Simulation summary

DFT-r2SCAN gives an In atom (bonded to 5 O; to 6 O without the defect; 2.49 Å from the defect) at an O vacancy holding one H (charge +1; as H on metal; the missing O was bonded to 2 In, 1 Ga and 1 Zn; nearest metals Ga at 1.8 Å, Zn at 2.0 Å, In at 2.5 Å, In at 3.1 Å and In at 3.7 Å) in low-density amorphous InGaZnO₄ (5.24 g/cm³) (remark: not checked against measurements; a learned potential made the glass; without the cell's charged background, about 0.2 eV higher per unit of positive charge; with the core hole its sign may differ) an In 1s XPS binding energy shift (initial-state approximation) referenced to the mean of all In sites in the defect-free film of 0.64 eV and an initial-state chemical shift of the In 1s XPS binding energy from the same atom's defect-free value of 0.21 eV.